Computed values

CrNi$_{2}$Pb$_{3}$ intermetallic (I4$_{1}$/amd, No. 141) / PBE / calculated gap between filled and empty bands at the mesh's k-points, which can be wider than the band gap (0 if under 0.1 eV) 0.00 eV
ordered Mg$_{0.25}$Cd$_{0.25}$Zn$_{0.5}$O (P3m1, No. 156) / MACE-MPA-0 (machine-learned potential) / bulk modulus 108 GPa
hafnium zirconium tantalum oxide Hf$_{2}$ZrTaO$_{8}$ (Pmm2, No. 25), biaxially strained by +1% in the (001) plane / MACE-MPA-0 (machine-learned potential) / volume 11.4 Å³ per atom
ordered Sn$_{0.5}$Ge$_{0.5}$Se$_{0.5}$Te$_{0.5}$ (R3m, No. 160) / rVV10 / volume 29.3 Å³ per atom